Computed values

- Ba2RuZnO6 (space group Fm-3m, #225): optB86b-vdW (remark: not the ground state) electronic density of states near the Fermi level (within about 0.2 eV) 0.525 states/eV per atom, spin polarization near EF 88.72 %, maximum spin magnetic moment on a single atom 1.209 μ_B